| Formula | Space group | Functional | net spin moment [μB per atom] |
|---|---|---|---|
| In8As7P | #216 | HSE06+D3 | 0.00 |